* tetragonal MnFe2Ni2 in P4/mmm: MACE-MPA-0 (machine-learned potential) (remark: doubtful: it relaxed to a cell whose proportions differ from the given one's by over 8%) elastic stiffness constant C44 124.7 GPa, ν_H 0.256, polycrystalline longitudinal sound velocity 5.721 km/s, transverse sound velocity v_t of the polycrystalline aggregate 3.278 km/s, elastic Debye temperature θ_D 482.1 K
* tetragonal Ca2IrInN in P4/mmm, Mn incorporated on the Ir sublattice, 1/6 substitution: HSEsol (remark: doubtful) total spin magnetic moment of the cell 3.955 Bohr magnetons
* rhombohedral Pd3B2 in R-3c: BLYP near-Fermi-level density of states (DOS, window half-width ≈ 0.4 eV) 0.193 states/eV per atom
* trigonal InGa3Se2S2 in P-3m1, neutral Ga vacancy (next to 1 In and 3 S), 48-site supercell: rVV10 calculated gap between the highest occupied and lowest unoccupied levels 0.000 eV
* tetragonal CaTa2Ru3 in P4/mmm: SevenNet-l3i5 (machine-learned potential) G_H 42.14 GPa, modulus of elasticity (Hill average) 114.6 GPa, elastic stiffness constant C11 223.7 GPa, elastic stiffness constant C12 102.9 GPa, elastic stiffness constant C13 102.5 GPa, elastic stiffness constant C33 174.9 GPa
* tetragonal TaWGe2Si2 in P4/mmm, neutral Ge vacancy, 24-site supercell: r2SCAN mean radial displacement of the defect's first coordination shell (positive outward) -0.024 angstrom, greatest distance moved by any host atom 0.113 angstrom
* SnAs, nanosheet: HSE06 calculated width of the largest electronic gap close to E_F 1.843 eV, calculated gap between the highest occupied and lowest unoccupied levels 1.843 eV
* monoclinic ScGa3Al3N7 in Cm, Zn incorporated on the Al sublattice (site 2 of 3), 1/9 substitution: LDA (remark: doubtful: it includes the strain energy of another functional's geometry) substitutional energy 4.54 eV